Formula; Symmetry; System; Theory; Remark; Result; experiment
HfZr2GeO8; Cmm2, no. 35; -; PBEsol; -; "lowest zone-centre optic mode frequency (negative when imaginary) 64.78 1/cm; mean clamped-ion dielectric constant 5.002; direction-averaged n(0) 2.236"; -
Zr5Co; P4/mmm; -; r2SCAN+rVV10; -; calculated energy gap 0.00 eV; -
Cu2GeSe2Te; Imm2, no. 44; -; PET-OMAD-S (machine-learned potential); -; volume 22.7 Å³/atom; -
HfRu4Pt; F-43m, no. 216; -; r²SCAN; without LO-TO splitting; ω_max(Γ) 313 1/cm; -
Y2Sc3In2N7; R3m; -; PBEsol; -; "hole effective mass (harmonic mean over directions) 0.441 mₑ; Hill shear modulus 113.5 GPa; E_VRH 283.6 GPa; second-order elastic constant C11 364.8 GPa; second-order elastic constant C12 110.5 GPa"; -
ordered Ga0.6In0.4Bi; I-4m2, no. 119; under biaxial strain of +2.4% in the (100) plane, other dimensions fixed; r²SCAN; -; "mean nearest-neighbor separation 2.839 Å; minimum first-shell distance around Ga 2.807 Å; distance from gallium to the furthest atom in its first coordination sphere 2.831 Å"; -
LiZrRhPb; F-43m, no. 216; -; PET-OMAD-S+D3(BJ) (machine-learned potential); -; lowest zone-centre optic mode frequency (negative when imaginary) 157.8 1/cm; -
ZnGa2O4; Imma; -; PBEsol; -; total (electronic + ionic) dielectric constant 12.2; ZnGa2O4 (spinel, Fd-3m): static permittivity = 9.8 (ceramic)
PdGa2F6; Fm-3m, no. 225; -; LDA; -; "hole effective mass (harmonic mean over directions) 1.706 mₑ; Hill shear modulus 7.00 GPa; E_VRH 19.79 GPa; second-order elastic constant C11 51.01 GPa; second-order elastic constant C12 31.58 GPa"; -
MgBi4O8; P-1, no. 2; -2% equibiaxial strain in (001); evGW0@r2SCAN; -; calculated energy gap 2.40 eV; -
Sr2SnO2SeS; Cm; -0.5% biaxial strain in the (100) plane; PBEsol; without LO-TO splitting; ω_max(Γ) 573 1/cm; -
CdAs2; I4_122, no. 98; under uniaxial strain of +1.6% in the [001] direction; PBEsol; without LO-TO splitting; ω_max(Γ) 251 1/cm; -
BaCaLaNbO6; I-4, no. 82; -; HISS; -; calculated energy gap 5.74 eV; -
Ca2IrRhN2; Pmmm, no. 47; -; r²SCAN; -; "D_calc 6.838 g/cm^3; mean nearest-neighbor separation 2.093 Å; a 3.711 Å; unit-cell parameter b 3.742 Å; lattice constant c 7.052 Å; avg. NN distance at the Ca site (4 neighbors) 2.565 Å"; -
LaAu2AgGa2; P-3m1; -; TM; -; D(E) averaged from about 0.2 eV below to about 0.2 eV above EF 0.536 states/eV per atom; -
ScInZr2N4; Cmmm, no. 65; -; r²SCAN; -; electron-phonon resistivity at 300 K 24.2 μΩ cm; -